First-principles data

DFT (r2SCAN) gives Al8 La3 Pt3 (C2/m, monoclinic) a plasma energy ħω_p of 2.76 eV, a Fermi velocity vF (rms) of 3.62 ×10⁵ m/s, a product of electrical resistivity ρ and carrier mean free path λ of 26.1 ×10⁻¹⁶ Ω m², a minimum unscreened plasma frequency of 2.22 eV, a highest plasma frequency ωp in any direction of 3.25 eV and a ρ0λ along the best axis of 17.7 ×10⁻¹⁶ Ω m².
DFT (r2SCAN) predicts that Al1 Mg1 Sr1 (Imm2, orthorhombic) has a plasma energy ħω_p of 3.11 eV, a Fermi velocity vF (rms) of 4.93 ×10⁵ m/s, a product of electrical resistivity ρ and carrier mean free path λ of 26.5 ×10⁻¹⁶ Ω m², a minimum unscreened plasma frequency of 2.65 eV, a highest plasma frequency ωp in any direction of 3.63 eV and a ρ0λ along the best axis of 21.6 ×10⁻¹⁶ Ω m².
DFT (r2SCAN) gives Al1 C1 Fe1 Y2 (P4/mmm, tetragonal) a plasma energy ħω_p of 3.17 eV, a Fermi velocity vF (rms) of 3.93 ×10⁵ m/s, a product of electrical resistivity ρ and carrier mean free path λ of 21.2 ×10⁻¹⁶ Ω m², a minimum unscreened plasma frequency of 2.29 eV, a highest plasma frequency ωp in any direction of 3.53 eV and a ρ0λ along the best axis of 17.2 ×10⁻¹⁶ Ω m².
DFT (r2SCAN) gives Ga4 La2 Sn1 Zn3 (P-4m2, tetragonal) a plasma energy ħω_p of 3.07 eV, a Fermi velocity vF (rms) of 5.60 ×10⁵ m/s, a product of electrical resistivity ρ and carrier mean free path λ of 33.2 ×10⁻¹⁶ Ω m², a minimum unscreened plasma frequency of 1.93 eV, a highest plasma frequency ωp in any direction of 3.50 eV and a ρ0λ along the best axis of 27.0 ×10⁻¹⁶ Ω m².